Simulation summary

Within PBEsol, Mg2CdZnS4 [No. 160] is found to have a θD from elastic constants of 415.4 K.
Zr3Nb3Ir2 [No. 25] was studied in PBEsol, where its θD from elastic constants equals 310.5 K.